Computed values

When the (001) surface of CuCd$_2$P$_2$O$_8$ (space group P$\bar{1}$, triclinic) (6.5 Å thick film) is calculated with r2SCAN+D3(BJ)-ATM, the surface energy is 0.53 J/m2.

When the (110) surface of Cu$_5$Mo (space group P4/mmm, tetragonal) (7.2 Å thick film) is calculated with HSE06, the work function is 4.24 eV.

We ran HSE06+D3(BJ) on Ca$_2$SCl$_2$ (space group R$\bar{3}$m, rhombohedral) and found that its volume is 24.7 Å³/atom.

When Ga substituting for V in A15 V3Pd (space group Pm-3n) (1 in 24) is calculated with r²SCAN, the lattice constant a is 4.783 Å, the mean distance from the doped site to its 14 nearest neighbours is 2.794 Å and the change in volume per atom is 0.148 %.

When the (100) surface of TlK$_2$PO$_4$ (space group Imm2, orthorhombic) (5.7 Å thick film) is calculated with LDA, the ionization energy is 3.43 eV.

When Al$_4$Ca (space group I4/mmm, tetragonal) is calculated with r2SCAN+D4, the density of states within about 0.2 eV of the Fermi level is 0.270 states/eV per atom.

We ran B1WC on Cl$_\text{S}$ (site 8 of 10) in Ti$_2$ZrHf$_2$S$_{10}$ (space group P3m1, trigonal) (1 out of 30) (remark: doubtful) and found that its calculated widest gap near the Fermi level is 0.461 eV, its net spin moment of the cell is 0.500 μB and its largest spin moment on one atom is 0.112 μB.

We ran PBEsol+DMFT on a thin (110)-oriented layer of Ni$_4$Pd (roughly 8 Å in thickness, a {210} face of the cubic parent, outermost nickel substituted with platinum) and found that its calculated band gap is 0.00 eV.